Calculations on MoAg in Cmmm (-1.6% biaxial strain in the (001) plane) with MACE-MPA-0 (machine-learned potential) yield an energy relative to the unstrained cell of 10.43 meV/atom and a mean in-plane stress, positive in tension of -6.496 GPa. With PET-MAD-S 1.6 (machine-learned potential), we obtain for Zr2N2O in P21/m ((001)-plane biaxial strain: -3%) a lowest optical phonon at the zone centre (negative if imaginary) of -109.1 cm⁻¹. Calculations on Ag2NiSn intermetallic in Pm with PBEsol yield a formation energy of 0.0 eV per atom. With SevenNet-0 (machine-learned potential), we obtain for Fe2NiCu2 in Immm a bulk modulus of 156 GPa. With PBEsol, we obtain for zinc indium aluminum oxide (Zn3InAlO6) in R3m ((0001)-plane biaxial strain: +0.5%) a volume of 12 Å³ per atom. Calculations on titanium platinum nickel silicide (TiPtNi2Si4) in Pm ((001)-plane biaxial strain: -0.8%) with PBE yield a theoretical band gap of 0.0 eV. Calculations on Pb2Sn2Se3S in I4/mmm with PET-OMat-S (machine-learned potential) yield a formation energy of -0.5 eV per atom. Calculations on scandium indium nitride (Sc5In2N7) in I4/mmm ((110)-plane biaxial strain: -1%) with PBE (remark: doubtful: the gap is so narrow that the bands may be inverted) yield a hole mass (harmonic mean over directions) of 0.387 m_e. With r2SCAN, we obtain for In6N5P in P3m1 (-0.8% biaxial strain in the (0001) plane) a strain normal to the (0001) plane of 0.601 %. With MACE-MPA-0 (machine-learned potential), we obtain for beryllium cobalt oxide (BeCo2O3) in Imm2 (remark: not the ground state; without LO-TO splitting) a highest zone-center phonon of 646 cm⁻¹. Calculations on GdY2Ni3Ga intermetallic in Cmcm with PBE+U yield a magnetic moment of 1.0 μB per atom. Calculations on Al3CuS3Te2 in P-62m (in the unit cell of Sc3CuS3Te2) with PBE yield a density of states within about 0.2 eV of the Fermi level of 0.248 states/eV per atom. Calculations on iron gallium arsenide (Fe2GaAs) in P21 ((001)-plane biaxial strain: -1%) with LDA yield a density of states within about 0.2 eV of the Fermi level of 1.089 states/eV per atom, an energy relative to the unstrained cell of 2.416 meV/atom and a mean in-plane stress, positive in tension of -3.307 GPa. With SevenNet-l3i5 (machine-learned potential), we obtain for aluminum tin oxide (Al2SnO5) in Pnma a formation energy of -2.4 eV per atom. With PBE, we obtain for Ru4GePb in P-6 a volume of 16 Å³ per atom. With rev-vdW-DF2, we obtain for HfSi3C2Ge2 in P3m1 (under 6 GPa pressure) a density of states within about 0.2 eV of the Fermi level of 0.452 states/eV per atom.